Calculated properties

CH2ICHO(ads) → CH2ICH(ads) + O(ads) on the Ru(0001) surface / harmonic transition-state theory on r²SCAN+rVV10//rev-vdW-DF2 (remark: the same calculation in rev-vdW-DF2 missed its lab check on barriers; further bonds break past the saddle) / base-10 logarithm of the forward reaction rate constant in s⁻¹ at 200 °C -3.4 / base-10 logarithm of the forward reaction rate constant in s⁻¹ at 300 °C -0.5 / base-10 logarithm of the forward reaction rate constant in s⁻¹ at 400 °C 1.6 / log10 of the reverse reaction rate per site in s⁻¹ at unit coverages and 300 °C -10.6 / log10 of the reaction probability per gas-surface collision at 300 °C 0.0